ordered W0.75Mo0.25SSe [#8], +1.6% biaxial (100) strain at constant perpendicular cell length; GFN1-xTB (tight binding); mean electron effective mass: 0.81 electron masses
Ge2Si3 [R3m], +1% biaxial strain in the (0001) plane; PBEsol; computed smallest direct gap: 0.703 eV
GePbCSn [#25]; PET-OMat-S (machine-learned potential) (remark: without LO-TO splitting); highest zone-center phonon frequency: 497 cm⁻¹
SbNbTe4 [#187]; PBE+D3(BJ); volume: 27.6 Å³ per atom